Computed values

According to r2SCAN, a substitutional Pt impurity at the Cu site (Pt$_{Cu}$) (site 4 of 4) in Ag$_3$Cu$_2$ [No. 99] (1-in-16 replacement) has a density of states within about 0.4 eV of the Fermi level of 0.274 states/eV per atom.
According to WC, a substitutional Cd impurity at the Nb site (Cd$_{Nb}$) (12-fold site) in Nb$_3$B$_2$ [No. 127] (1-in-18 replacement) has a density of states within about 0.4 eV of the Fermi level of 0.349 states/eV per atom.